* (100)-oriented WHfO4 surface in Pmn2_1, no. 31, d_slab = 7.6 Å: DFT (PBE) mean NN distance 1.968 Å, slab thickness between the outermost nuclei 6.323 Å, minimum distance between any two atoms 1.873 Å
* Li2Cu2SeTe in P4mm, no. 99, bromine substitutional on tellurium (Br_Te), 1 in every 4 substituted: PET-OMAD-S (machine-learned potential) ΔE_sub -0.01 eV
* Cs6TeSF2 in Fm-3m, no. 225: DFT (PBE) calculated density 4.179 g/cm³, mean NN distance 3.154 Å, unit-cell edge length a 11.65 Å, mean Te–neighbor distance (12 nearest neighbors) 4.119 Å, mean S–neighbor distance (12 nearest neighbors) 4.119 Å
* PdSeS in P2_1/c, no. 14: MACE-MPA-0 (machine-learned potential) (remark: doubtful: it relaxed to a cell whose proportions differ from the given one's by over 8%) average volume per atom 23.4 A^3/atom
* SnSi3C4 in R3m, no. 160, phosphorus substitutional on carbon (P_C) (site 1 of 2), at a (111) biaxial strain of -0.5% (ordered structure's axes), site fraction 1/16: DFT (PBEsol) unit-cell edge length a 6.364 Å, lattice constant c 7.957 Å, average distance from the dopant site to its 4 nearest neighbors 2.226 Å, atomic volume change ΔΩ/Ω0 1.407 %
* (11-20)-oriented GeSiCSn surface in P3m1, no. 156, d_slab = 5.6 Å: PET-OMat-S (machine-learned potential) surface energy 0.88 J m-2
* thortveitite-type Y2Si2O7: DFT (PBE) minimum distance between any two atoms 1.640 Å
* CuO in P4_2/mmc, no. 131, chlorine substitutional on oxygen (Cl_O), 1 in every 16 substituted: DFT-LDA (remark: doubtful) ΔE_sub 2.06 eV